Calculations on an O atom (bonded to 1 In, 1 Ga and 1 Zn; 3.19 Å from the defect) at an O vacancy holding one H (charge -1; as H on metal; the missing O was bonded to 3 In; nearest metals In at 1.7 Å, In at 2.1 Å, In at 2.3 Å, Ga at 3.0 Å and Zn at 3.1 Å) in amorphous In-Ga-Zn oxide (In:Ga:Zn = 4:2:3) with HSE06 on r2SCAN geometries (remark: such values missed their lab check; a learned potential made the glass; it may ionize in a larger cell; metals trap two of the electrons, and in HSE06 such forms are almost never as stable as charge +1; the sign means little, as η is near 1) yield a ¹⁷O quadrupole coupling constant (C_Q) of 4.83 MHz.
Calculations on an O atom (bonded to 1 In and 2 Ga at 1.86 to 2.07 Å) in a-InGaZnO$_4$ model prepared by cooling at 270 K/ps (defect-free, quenched sample 8) with r2SCAN with semicore states (remark: such values missed their lab check; a learned potential made the glass) yield a ¹⁷O quadrupole coupling constant (C_Q) of 5.62 MHz.
Calculations on an O atom (bonded to 1 Ga and 2 Zn at 1.83 to 2.13 Å) in amorphous In-Ga-Zn oxide (In:Ga:Zn = 1:3:6) (defect-free, quenched sample 2) with DFT-r2SCAN (remark: such values missed their lab check; a learned potential made the glass) yield a ¹⁷O quadrupole coupling constant (C_Q) of 5.47 MHz and a η$_Q$ of 0.41.
With LAK on r2SCAN geometries, we obtain for an O atom (bonded to 2 In and 2 Ga; 3.56 Å from the defect) at interstitial H (charge -1; as H on metal; nearest metals Zn at 1.6 Å, In at 2.3 Å, In at 2.6 Å, Ga at 3.4 Å and In at 3.6 Å) in a-In–Ga–Zn–O with cation ratio In:Ga:Zn = 2:2:1 (remark: such values missed their lab check; a learned potential made the glass; usually not the lowest form at this charge; the sign means little, as η is near 1) a ¹⁷O quadrupole coupling constant (C_Q) of -2.67 MHz.
With r2SCAN with semicore states, we obtain for an O atom (bonded to 4 Zn at 1.91 to 2.00 Å) in amorphous gallium zinc oxide with an atomic Ga:Zn ratio of 1:5 (defect-free, quenched sample 1) (remark: such values missed their lab check; a learned potential made the glass) a ¹⁷O quadrupole coupling constant (C_Q) of 1.40 MHz.
Calculations on an O atom (bonded to 2 In and 2 Zn; 3.43 Å from the defect) at an O vacancy (charge +2; the missing O was bonded to 2 In, 1 Ga and 1 Zn; nearest metals Zn at 2.1 Å, In at 2.4 Å, Ga at 2.5 Å, In at 2.7 Å and Zn at 3.3 Å) in a-In–Ga–Zn–O with cation ratio In:Ga:Zn = 3:1:1 with HSE06 on r2SCAN geometries (remark: such values missed their lab check; a learned potential made the glass; includes a lasting rearrangement of the glass) yield a ¹⁷O quadrupole coupling constant (C_Q) of 2.49 MHz.
With DFT-r2SCAN, we obtain for an O atom (bonded to 1 In, 1 Ga and 1 Zn; 3.15 Å from the defect) at an O vacancy (charge 0; the missing O was bonded to 2 Ga and 1 Zn; nearest metals Ga at 1.5 Å, Ga at 1.8 Å, Zn at 2.7 Å, Ga at 3.4 Å and Zn at 3.5 Å) in a-In–Ga–Zn–O with cation ratio In:Ga:Zn = 1:3:2 (remark: such values missed their lab check; a learned potential made the glass) a ¹⁷O quadrupole coupling constant (C_Q) of 4.25 MHz and a η$_Q$ of 0.28.
Calculations on an O atom (bonded to 3 Ga at 1.89 to 1.98 Å) in a-In–Ga–Zn–O with cation ratio In:Ga:Zn = 1:2:1 (defect-free, quenched sample 3) with LAK on r2SCAN geometries (remark: such values missed their lab check; a learned potential made the glass) yield a ¹⁷O quadrupole coupling constant (C_Q) of 4.22 MHz.